## Pb₂SnFeO₆ [R3, no. 146]
rev-vdW-DF2 results
density of states within about 0.4 eV of the Fermi energy: 0.373 states/eV per atom
near-EF spin polarization: -95.48 %
maximum site-projected spin moment: 1.710 Bohr magnetons